Computed values

| formula | space group | system | theory | εzz (z normal to the (001) plane) [%] |
|---|---|---|---|---|
| ordered Zr0.75Hf0.25O2 | P-4m2, tetragonal | under biaxial strain of -1% in the (001) plane | DFT-PBEsol | 0.453 |
| alpha-LiFeO2-type LiInO2 | - | under biaxial strain of +1.5% in the (001) plane | DFT-PBEsol | -2.154 |
| ordered Mo0.5W0.5O3 | P4mm, tetragonal | under biaxial strain of +1.5% in the (001) plane | DFT (r2SCAN) | -1.390 |
| La3Ti2N3O4 | I-4m2, tetragonal | under biaxial strain of -4.5% in the (001) plane | DFT-PBEsol | 4.952 |
| rutile HfO2 | - | under biaxial strain of +1.6% in the (001) plane | DFT-PBEsol | -0.966 |
| MgCdSn2P4 | I-4, tetragonal | under biaxial strain of +3% in the (001) plane | DFT-PBEsol | -3.780 |
| Co2HfSi2 | I4/mmm, tetragonal | under biaxial strain of -0.8% in the (001) plane | DFT-PBEsol | 0.608 |
| scheelite-type SrWO4 | - | under biaxial strain of -4.5% in the (001) plane | DFT (r2SCAN) | 4.263 |
| ordered Si0.25Ge0.75 | P-4m2, tetragonal | under biaxial strain of -1% in the (001) plane | DFT-PBEsol | 0.765 |
| PbSn4Se5 | I4/mmm, tetragonal | under biaxial strain of +1.2% in the (001) plane | DFT-PBEsol | -0.192 |
| Sr3GaNbO7 | I4mm, tetragonal | under biaxial strain of +2% in the (001) plane | DFT-PBEsol | -2.029 |
| CuInGeS4 | I-4, tetragonal | under biaxial strain of -1.2% in the (001) plane | DFT-PBE | 1.360 |
| Pb3SnRu2O9 | P4/mmm, tetragonal | under biaxial strain of +1.5% in the (001) plane | DFT-PBEsol | -0.942 |
| Ga2PSb | P-4m2 | +1.5% biaxial strain in the (001) plane | DFT-PBEsol | -1.323 |
| FeGa3 | P42/mnm, tetragonal | under biaxial strain of +1% in the (001) plane | DFT (r2SCAN) | -1.056 |
| Cu2InAlS4 | I-4, tetragonal | under biaxial strain of -2% in the (001) plane | DFT-PBE | 2.474 |
| zircon-type CaCrO4 | - | under biaxial strain of -0.75% in the (001) plane | DFT-PBE | 0.410 |
| HfZrO4 | P-4m2 | +1.6% biaxial strain in the (001) plane | DFT-PBEsol | -0.615 |
| ordered Sn0.75Ge0.25 | P-4m2, tetragonal | under biaxial strain of -1.6% in the (001) plane | DFT-PBE | 1.471 |
| Ge2SiN4 | I-42d, tetragonal | under biaxial strain of -3.6% in the (001) plane | DFT-PBEsol | 4.249 |
| Nb2CN | P4/mmm, tetragonal | under biaxial strain of +0.5% in the (001) plane | DFT (r2SCAN) | -0.257 |
| Ta5Ti2Ru7 | P4/mmm, tetragonal | under biaxial strain of +1.5% in the (001) plane | DFT-PBEsol | -2.046 |
| Fe3Ni5Zn2 | P4/mmm | +0.75% biaxial strain in the (001) plane | DFT-PBE | -0.888 |
| barium monoferrite (BaFe2S4) | I4/m, tetragonal | under biaxial strain of +2.4% in the (001) plane | DFT (r2SCAN) | -0.435 |
| anatase TiO2 | - | under biaxial strain of +1.2% in the (001) plane | DFT-PBE | -1.684 |
| Ba2CaWS6 | I4/m, tetragonal | under biaxial strain of -1% in the (001) plane | DFT-PBEsol | 0.736 |
| tetragonal Ag2HgI4 | - | under biaxial strain of -1.2% in the (001) plane | DFT-PBEsol | 1.558 |
| Co15Al4 | P4/mmm | -3% biaxial strain in the (001) plane | DFT-PBEsol | 5.388 |
| NiGa2Se4 | I-42m, tetragonal | under biaxial strain of +0.5% in the (001) plane | DFT-PBE | -0.502 |
| BaSrHf2O6 | P4/mmm, tetragonal | under biaxial strain of -3% in the (001) plane | DFT (r2SCAN) | 1.554 |
| ZnCu2 | I4/mmm, tetragonal | under biaxial strain of +1% in the (001) plane | DFT-PBE | -1.919 |
| BaSr2Sn3O9 | P4/mmm, tetragonal | under biaxial strain of +1.6% in the (001) plane | DFT-PBEsol | -0.836 |